DFT results

| formula | case | theory | remark | standard Gibbs energy change at 25 °C [kJ/mol] |
|---|---|---|---|---|
| aqueous conversion of [Sn(CH3N5)(OH)(H2O)2]⁺ (distorted seesaw, singlet, ligand bound by 1 ring N, protonated at ring N) to [Sn(CH3N5)(OH)(H2O)]⁺ (trigonal pyramidal, singlet, ligand bound by 1 ring N, protonated at ring N) | balanced by liquid water; ligand, in any protonation state: 5-aminotetrazolate | r2SCAN-D4/SMD//B3LYP-D4 with no outer waters | not checked against measurements | -0.4 |